Computed values

surface reaction SiSiSi_ads → Si2_ads + Si_ads on single-crystal Mo(321) | rev-vdW-DF2 | TS bond distance of the cleaving Si–Si bond 3.84 Å | modulus of the imaginary harmonic frequency of the transition structure on a rigid slab 90 1/cm | total net Bader charge of the adsorbed species in the TS geometry -1.04 e | change in forward activation energy on including zero-point energy -0.01 eV
reaction cyclo[C(CHC)CHCHCHCH]* → CHCHCHC(CH)CHC* on Ru(0001) precovered with 3.9 O per nm², 1.02 nm² cell | r2SCAN+rVV10//rev-vdW-DF2 (remark: not checked against measurements; the layer rearranges into a higher form than its reference, and a lower one may exist) | ΔE_rxn (species adsorbed separately) 0.65 eV
SiH3Cl adsorbed on Si-terminated t-MoSi2(112) | rev-vdW-DF2 (remark: this method missed its lab check on binding energies) | adsorption Gibbs free energy ΔG_ads(T, p) at T = 200 °C and p = 10 Pa, harmonic approximation 0.74 eV | adsorption Gibbs free energy ΔG_ads(T, p) at T = 300 °C and p = 10 Pa, harmonic approximation 0.95 eV | adsorption Gibbs free energy ΔG_ads(T, p) at T = 400 °C and p = 10 Pa, harmonic approximation 1.15 eV
wurtzite Al0.83Sc0.17N with In on 12.5% of the cation sites, stress-free, one quasi-random Al34Sc8In6N48 cell | r2SCAN+rVV10 (remark: this method missed its lab check) | k_t² 10.3 %
gaseous TiFCl2⁻, anion of: dichlorofluorotitanium | ωB97M-V//ωB97X-D3(BJ) | spin multiplicity of the ground state 3
HZO (HfZrO4) (Pc), C incorporated on the O sublattice, polar orthorhombic phase, Hf and Zr in alternate (001) planes, charge +1, spin 1/2, on the O site with 2 Hf and 2 Zr at a mean 2.19 Å, about C1 symmetry, nucleus: O with 2 Zr at 2.04 to 2.18 Å and 1 Hf at 2.10 Å, 2.72 Å from the atom with the most spin | DD-PBE0 on HSE06 geometries (remark: this charge is never the stable one) | ¹⁷O isotropic hyperfine coupling constant -10.0 MHz | uniaxial hyperfine constant b of the oxygen-17 nucleus (A∥ = a + 2b) -5.04 MHz | electric quadrupole interaction constant eQV_zz/h of O-17 1.43 MHz | spin-up minus spin-down electron count in the atom's Voronoi cell 0.035 electrons
polar dissociation of an isolated SbCl2I molecule to SbCl2⁺ and I⁻ by electron impact | r2SCAN-D4//ωB97X-D3(BJ) (remark: not checked against measurements) | thermodynamic energy threshold E_thr at 0 K 7.49 eV
supported Ru_2 cluster on bare TaC(100), lowest heaped or upright form | r2SCAN+rVV10 | d_min(Ru-Ru) in the cluster 2.25 Å | shortest bond length to surface C 2.18 Å | qB(cluster) -0.24 e | cluster net spin magnetic moment from Hirshfeld analysis 2.7 Bohr magnetons | cluster–support adhesion energy, E_adh (gas-phase cluster fixed in the adsorbed geometry as reference, positive for binding) 3.98 eV
monoclinic hafnium oxide (P21/c), Mn interstitial, in the growth that favours it most, with chemical potentials relative to the elements of 0 eV for Mn | r2SCAN with HSE06 band edges (remark: a lower state may be missing; not checked against measurements) | formation energy (charge +2, Fermi level at VBM) -4.44 eV | formation energy (charge +1, Fermi level at VBM) -0.51 eV | formation energy (charge 0, Fermi level at VBM) 4.16 eV | formation energy (charge -1, Fermi level at VBM) 8.86 eV | formation energy (charge -2, Fermi level at VBM) 14.20 eV | formation energy (charge -3, Fermi level at VBM) 19.95 eV
polar Pca2₁ phase of Hf0.5Zr0.5O2 with 6.25 cat.% Sc and compensating vacancies on 1.56% of O sites, (001) film at +3% biaxial strain, one quasi-random Hf15Zr15Sc2O63 cell, uniform polarization reversal with the polar and spacer layers swapping roles | r2SCAN+rVV10 | anion switching displacement relative to the cations (mean) 0.459 Å | effective anion charge averaged over the switching path -1.82 e
aqueous cleavage of the B-O bond of B(OH)2-OPO(OH)2 (a cluster model of borophosphosilicate glass) by HF, 3 further explicit waters, etchant at 1 mol/L, associative path | PBE0-D3(BJ)/SMD//B3LYP-D4 (remark: this method missed its lab check) | free energy of the pre-reaction complex with respect to the isolated reactants at 25 °C -11.8 kJ mol⁻¹ | ΔG_TS1 referenced to the separate reactants (B–F bond making and H transfer, T = 25 °C) 21.6 kJ mol⁻¹ | ΔGIM relative to the sum of the isolated reactants (adduct intermediate, T = 25 °C) -21.0 kJ mol⁻¹ | G(TS2) − G(separated reactants) for the B–O bond-breaking step at 25 °C 1.2 kJ mol⁻¹ | Gibbs free energy of the product complex relative to the separated reactants at 25 °C -21.8 kJ mol⁻¹
O-deficient Si-doped monoclinic Hf0.5Zr0.5O2 (P21/c), 6.25% of cations replaced by Si and 3.12% of O sites vacant without charge compensation, stress-free, one quasi-random Hf15Zr15Si2O62 cell | HSE06 on r2SCAN+rVV10 geometries (remark: not checked against measurements; the polar phase is strongly distorted) | energy above the polar orthorhombic phase (Pca2_1) -49.2 meV per formula unit
W substituting for Al at the Σ3 (111)[1-10] symmetric tilt grain boundary in CsCl-type IrAl, one solute atom per 0.62 nm² | RPBE (remark: not checked against measurements; the fracture surfaces are metastable) | solute-induced change in the work of separation per solute atom in the Rice-Wang model, lowest-energy site on either fracture surface (negative = embrittling) 0.24 eV
a-SiCN:H with 39 at.% H (modeled as Si36N22C28H54), reaction Si-C + H2O → Si-OH + H-C of one molecule with one Si-C bond, at one 1.85 Å bond picked as typical, with the attacked Si bonded to 1 H, 1 N and 2 C, and the leaving C to 1 H and 3 Si at angles of 106°, 110° and 116° to the bond | r2SCAN+rVV10 (remark: not checked against measurements; the glass is a bond-switching model) | pre-reactive complex energy relative to the separated reactants (free molecule and empty glass) -0.67 eV
rutile-structured TiO2 with 2 aluminum substituted for titanium and 1 missing oxygen atom per 8 formula units, lowest arrangement found, (110) film strained 50% of the way to the lattice of IrO2, space group Cm, the ideal rutile cell's axes a ≤ b, single domain at 0 K and fixed strain | DFT-LDA (remark: the same calculation in r2SCAN+rVV10 missed its lab check; undoped rutile TiO2 comes out much too soft) | effective out-of-plane k value over ±1 MV/cm 35.8 | out-of-plane ΔP at 1 MV/cm (stiffer polarity) 2.86 μC cm⁻² | volumetric energy storage density (ESD) at 1 MV/cm across the film thickness in the stiffer bias polarity 1.40 J/cm³
Ti (P63/mmc), dissolved Co | optB86b-vdW on r2SCAN geometries (remark: the same calculation in r2SCAN missed its lab check; this route is in doubt) | activation energy for interstitial diffusion at equilibrium, referenced to the most stable site 0.79 eV
the gas-phase reaction GeH3(nPr) → GeH3 + nPr | CCSD(T)//PBE0-D3(BJ) | bond dissociation enthalpy at 298 K 316.8 kJ mol⁻¹
Li-P co-doped wurtzite GaN with 4.17% Li and 4.17% P on the cation sites, stress-free, one quasi-random Ga44Li2P2N48 cell | r2SCAN+rVV10 | Bader charge of Ga (average) 1.67 e | Bader charge of Li (average) 0.87 e | Bader charge of P (average) 3.46 e | Bader charge of N (average) -1.71 e
transition state for MoCl5 + Si(NH2)(OSiH3)3 → Mo(NHSi(OSiH3)3)Cl4 + HCl in the gas phase, doublet path; second reactant: a molecular model of an amino group on oxide; surface modeled: silicon oxynitride | ωB97X-D3(BJ) | forming H–Cl bond length 1.40 Å | Mayer bond order of the developing hydrogen–chlorine bond 0.71
gas-phase reaction Al(iPr-amd)I2 → Al(CH3)I2 + CH3CH(CH3)NC(CH3)NCHCH3, iPr-amd: N,N'-diisopropylacetamidinate | r2SCAN-D4//PBE0-D3(BJ) (remark: the same calculation in ωB97M-V missed its lab check on main-group barriers; the saddle lies below the separated products; a bond opens before this saddle, over an unknown barrier) | activation enthalpy ΔH‡ at 298 K, one step 247.6 kJ mol⁻¹
otherwise clean (2×4)-reconstructed (001) surface of InP with mixed dimers, reaction Cl* + H* → HCl(g) (recombinative desorption) at the two atoms of one dimer (In-Cl and P-H), 2.77 nm² cell | ωB97M-V//r2SCAN+rVV10 (remark: r2SCAN+rVV10 missed its lab check on barriers; no saddle was found) | activation energy Ea 1.61 eV
F on O's site in amorphous In-Ga-Zn oxide (In:Ga:Zn = 3:1:2), charge +1, as a fluoride ion, with F bonded to Zn at 2.00 Å, Zn at 2.30 Å, Ga at 2.30 Å, In at 2.30 Å | r2SCAN meta-GGA (remark: a learned potential made the glass) | maximum harmonic wavenumber ν̃_max of the defect atoms, host held fixed 356 1/cm | atoms-in-molecules (AIM) charge on that fluorine atom -0.79 e
Ga-Zn-O in the amorphous phase (Ga:Zn at. ratio 1:2), Zn atom (neighbours O at 1.96, 1.98, 1.99 and 2.02 Å; nearest metal Zn at 2.91 Å; 2.9 Å from the defect) at interstitial H (charge 0; as H on metal; nearest metals Zn at 1.6 Å, Zn at 1.7 Å, Ga at 2.6 Å, Zn at 2.7 Å and Zn at 2.9 Å) | r2SCAN meta-GGA (remark: a learned potential made the glass; the structure isn't a minimum in HSE06; this form is never the stable one in HSE06) | s-orbital spin population in the atom's PAW sphere -0.002 electrons | p-electron spin moment of the atom within its PAW sphere -0.002 electrons | local d spin magnetization in the PAW sphere 0.003 electrons
surface reaction SiHI2(a) → SiI2(a) + H(a) on the Si termination of TiSi(210) (unit cell axes b < c < a) | harmonic transition-state theory on RPBE//rev-vdW-DF2 (remark: a bond is so stretched that an adsorbate may be little more than its pieces; the barrier may be far too high, as the path may not begin at the reactant's lowest pose) | log10(k1/s⁻¹), forward step, T = 200 °C 8.7 | log10(k1/s⁻¹), forward step, T = 300 °C 9.5 | log10(k1/s⁻¹), forward step, T = 400 °C 10.1 | log10 of the site-normalized backward rate constant in s⁻¹ at unit coverages, 300 °C 11.2